First-principles data

monoclinic ordered Ga0.125Al0.875N (space group #8), substitutional Bi on the Ga site, chemically ordered alloy by r²SCAN with HSE06 band edges (remark: such peaks were too low in GaN) → vertical emission energy for radiative hole capture by the 0 state 1.94 eV
amorphous InGaZnO4 of low density (4.75 g/cm³), Ga atom (bonded to 4 O; 4.00 Å from the defect) at an O vacancy holding one H (charge +1; as H on metal; the missing O was bonded to 3 In; nearest metals In at 2.0 Å, In at 2.2 Å, In at 2.3 Å, Ga at 3.2 Å and Zn at 3.6 Å) by HSE06 on r²SCAN geometries (remark: such values missed their lab check; a learned potential made the glass) → ⁷¹Ga C_Q 11.9 MHz
pseudomorphic Cu on Os(0001) by r²SCAN+rVV10 → misfit strain εm of the film, referenced to its own fcc (111) (tensile positive) 8.5 %
cubic Al (space group #225), cleavage fracture along a (111) sheet of H_i defects, hydrogen sheet concentration 1.61/nm², equivalent to 1 in every 9 primitive planar cells, neutral supercell, split at an interlayer distance of 2.30 Å and then relaxed, H on the exposed face by r²SCAN → work function (of the face with H) 4.04 eV
AlB2 (space group P6/mmm) by RPBE → cell length a 3.0244 angstrom, lattice parameter c 3.3153 angstrom [observed: a = 3.005, c = 3.253 Å]
α-cristobalite SiO2(101) at a coverage of 4.9 NH2 nm⁻², band of the antisymmetric C-H stretch of CH3 bonded to N (the lower in wavenumber of 2 such; 3 modes per cell) at the reacting site after the step N-H* + Hf(NEtMe)4 → N-Hf(NEtMe)3* + HNEtMe, in-plane cell area of 1.6 nm² by r²SCAN+rVV10 (remark: such values missed their lab check in r2SCAN+rVV10; one of several forms of this termination; the product may have lower forms) → intensity-weighted band center in the harmonic approximation 2965 1/cm, anharmonicity-corrected wavenumber (Morse model) 2835 1/cm, harmonic band position after H → D exchange 2194 1/cm
one Mo atom on free-standing pristine monolayer InSe by HSE06+rVV10 on r²SCAN+rVV10 geometries (remark: not checked against measurements; the top is a crossing of two electronic states; a trap on the path costs more to leave; the highest hop lies on one face, not in the crossing; assumes that the spin changes freely) → through-sheet diffusion barrier from where the atom lands 0.19 eV
one added water molecule (whole or as two hydroxyls) in amorphous In-Ga-Zn oxide (In:Ga:Zn = 1:3:6), mean over sites beside voids by HSE (remark: a learned potential made the glass; not checked against measurements, and a related check on crystals missed) → reaction energy for dissociation of the molecule into two hydroxyls -0.44 eV
transition state for gas-phase ligand exchange between SiH(CH3)3 and AlCl3 to give SiHCl(CH3)2 and Al(CH3)Cl2, on the singlet potential energy surface by ωB97X-D3(BJ) → breaking Si–C bond length 2.48 angstrom, MBO(Si–C) for the breaking bond 0.40, breaking Al–Cl bond length 2.20 angstrom, MBO(Al–Cl) for the breaking bond 0.78, Si···Cl separation in the nascent bond 2.50 angstrom, Mayer bond index for the forming Si-Cl bond 0.46
In-Ga-Zn oxide (amorphous, 1:1:2 metal atomic ratio), Ga atom (bonded to 4 O at 1.83 to 1.89 Å) (the higher in coupling of 2 such), quenched sample no. 4, free of defects by HSE06 on r²SCAN geometries (remark: such values missed their lab check; a learned potential made the glass) → ⁷¹Ga C_Q 14.2 MHz
Si-O bond breaking (Al silicate cluster: Si(OH)3-OAl(OH)2(H2O), etching species: OH⁻, solvent: water), 3 extra explicit H2O, [etchant] = 1 M, associative pathway by PBE0-D3(BJ)/SMD//B3LYP-D4 (remark: this method missed its lab check; the change with temperature is unreliable; the metal has fewer neighbors than in many solids, so may react far more easily than its film; the metal may hold too few waters; forms with a further bridge, which can be much lower, were left out) → log10(k_Eyring/s⁻¹) per bond at 80 °C with 1 mol/L etchant -4.2
isolated system of one neutral carbon atom and one neutral scandium atom, lowest state found, φ defined by V(r) = (Z_1Z_2e²/4πε_0r)φ(r) by scalar-relativistic r²SCAN (remark: not checked against measurements) → screening function at r = 0.35 Å 0.160, screening function at r = 0.4 Å 0.132, screening function at r = 0.45 Å 0.110, screening function at r = 0.5 Å 0.0934, screening function at r = 0.6 Å 0.0650, screening function at r = 0.7 Å 0.0425
the gas-phase dissociative ionization e⁻ + AuMe(CO) → AuMe + CO⁺ + 2 e⁻ by CCSD(T)//ωB97X-D3(BJ) (remark: not checked against measurements) → thermodynamic threshold energy at 0 K 15.36 eV
6-atom copper cluster on the (0001) surface of titanium, lowest-energy geometry found, no chemical reaction with the support by GGA-PBEsol (remark: the same calculation in r2SCAN+rVV10 missed its lab check; the program warned about an electronic state; the slab's magnetism may be an artefact) → −E_form per atom of the adsorbed cluster, relative to isolated adatoms (positive = stable) 0.22 eV, formation energy per atom with respect to bulk metal -0.03 eV, binding energy per atom relative to free atoms (positive = bound) 4.10 eV, fragmentation energy, N → 4 + 2 atoms, both fragments adsorbed 0.27 eV, fragmentation energy, N → 3 + 3 atoms, both fragments adsorbed 0.34 eV
pseudomorphic Ge on Si(001), Ge atom (bonded to 4 Ge at 2.42 Å; 2.2 Å into the Ge from the interface) in a stack by r²SCAN ΔSCF on HSE06 geometries (remark: atoms' shifts narrowly missed their lab check; one small model of the interface) → Ge 2p binding energy shift relative to the average inside the Ge layer 0.02 eV
hydrogenated amorphous silicon carbonitride (SiCN:H) with 21% H (modelled as Si46N32C26H28), one Xe atom, at one cell's bottleneck, centred 2.21 Å from the nearest atom of the undisturbed glass, closest contact Xe to H 2.54 Å by r²SCAN+rVV10 (remark: not checked against measurements; the glass is a bond-switching model; bonds of the glass change; the gas only turns or shifts at the saddle) → permeation barrier (highest point on the lowest-barrier path through the glass, relative to the free gas) 4.49 eV, ΔE_ZPE for the barrier to permeation 0.01 eV
Si₂Ge-back-bonded Ge dangling bond near the interface of SiO2 with strain-free Si0.5Ge0.5(001), 0.5 Å into the Si0.5Ge0.5 from interface 2, total charge 0, reaction: Ge• + H2 → Ge-H + H by LC-ωPBE (remark: one path at one site in one model; the released atom ends up bonded, not free; the same calculation in HSE06 missed its lab check) → EIS relative to neutral DB + H2(g) 0.02 eV, energy of the transition state with respect to the neutral dangling bond plus free H2 1.38 eV, reaction energy ΔEr with non-interacting reactants and non-interacting products 1.21 eV
Al-substituted CaTiO3 perovskite (2 Al replacing Ti, 1 O vacancy, 8-f.u. cell), most favorable arrangement found, cell and ions relaxed, space group P1, pseudo-cubic axes with a ≤ b ≤ c, monodomain fixed-strain response at 0 K by GGA-PBEsol (remark: the same calculation in r2SCAN+rVV10 missed its lab check; a very soft mode makes the permittivity uncertain along one axis; the cell is polar, so this may be a frozen ferroelectric's response; r2SCAN+rVV10 overestimates undoped CaTiO3's permittivity) → directionally averaged static relative permittivity εr 123, static dielectric constant along a 66.1, static dielectric constant along b 81.0, static permittivity εc 222
α-Al2O3 (space group #167), substitutional P on the O site, spin-polarized, total moment 0 μB at charge state +1 and 1 μB at charge state 0 by HISS (remark: a lower electronic state was found; one vibration describes it poorly; such barriers missed their lab check, and real ones can be far lower) → classical barrier to electron trapping by the defect in charge state +1, from configuration-coordinate curves 0.61 eV, non-radiative electron-capture barrier by Marcus theory, starting from charge state +1 0.50 eV
4H-SiC, substitutional Mg on the Si site, at the 2a Wyckoff position with 4 C nearest neighbours, average distance 1.88 Å by HSE (remark: a lower state may be missing) → no-phonon line energy for electron trapping by the defect in charge state -1 1.94 eV, lattice relaxation energy for electron capture by the -1 charge state 0.40 eV, mean phonon energy ħω for electron capture at q = -1 82 meV, Huang–Rhys factor (lower bound) for electron capture in the -1 charge state 4.8, classical electron capture barrier ΔEb (initial charge -1) 1.50 eV, emission peak energy for radiative electron capture in charge state -1 1.54 eV
gaseous TiCl3(OtBu), name: (tert-butoxo)trichlorotitanium by ωB97M-V//ωB97X-D3(BJ) → E(anion, optimized) − E(anion, neutral geometry) -0.73 eV
Ti at the coincidence interface of Cu(111) with Ta-terminated WC-type TaN(0001), substituting for Cu 1.1 Å from the interface plane, one solute atom per 0.66 nm², matched at 4:3 surface cells, rotated by 30°, TaN strained by -0.6% and -0.6% by r²SCAN (remark: not checked against measurements; an idealized interface, with no sites tried inside the TaN) → segregation energy ΔE_seg from a bulk Cu substitutional site (negative if bound) 0.02 eV
an adlayer of acac on Rh(211), 1.07 nm² cell, acac: acetylacetonate by RPBE//rev-vdW-DF2 (remark: not checked against measurements; a forced packing, past saturation) → coverage-dependent average formation energy per adsorbate, θ = 5.6 nm⁻², relative to CH4, H2O and H2 in the gas phase 8.55 eV
diamond cubic Si (space group Fd-3m), Al on Si's site next to interstitial Ni, charge 0, spin 1/2, about Cs symmetry, nucleus: Si with 4 Si at 2.34 to 2.36 Å, 4.51 Å from the atom with the most spin, mean of 2 alike by DD-PBE0 on HSE06 geometries → site spin magnetisation (Voronoi-cell integration) 0.022 electrons